DFT results

PBE gives strontium nitride chloride (R-3m, no. 166) (remark: without LO-TO splitting) a maximum zone-center phonon frequency (no LO-TO splitting) of 374 cm⁻¹.
PET-MAD-S 1.6+D3(BJ) (machine-learned potential) gives PbMg5S3Se3 (Cm, no. 8) (remark: without LO-TO splitting) a maximum zone-center phonon frequency (no LO-TO splitting) of 385 cm⁻¹.
PBEsol predicts that YCuOS (Pmm2, no. 25) (ε_biax = +2.4% in the (001) plane, all other strains zero) (remark: without LO-TO splitting) has a maximum zone-center phonon frequency (no LO-TO splitting) of 413 cm⁻¹.
PET-OMat-S (machine-learned potential) predicts that RhCo2 (C2/m, no. 12) (remark: without LO-TO splitting) has a maximum zone-center phonon frequency (no LO-TO splitting) of 254 cm⁻¹.
PBEsol predicts that rock-salt TiC (Fm-3m) (remark: without LO-TO splitting) has a maximum zone-center phonon frequency (no LO-TO splitting) of 542 cm⁻¹.
PBEsol gives BaPbZr2O6 (P4/mmm) (remark: without LO-TO splitting) a maximum zone-center phonon frequency (no LO-TO splitting) of 740 cm⁻¹.
PET-OMat-S (machine-learned potential) gives Mg2GeSiN4 (P21, no. 4) (remark: without LO-TO splitting) a maximum zone-center phonon frequency (no LO-TO splitting) of 878 cm⁻¹.
PET-MAD-S 1.6 (machine-learned potential) predicts that MoNbN2 (P4/mmm, no. 123) (remark: without LO-TO splitting) has a maximum zone-center phonon frequency (no LO-TO splitting) of 367 cm⁻¹.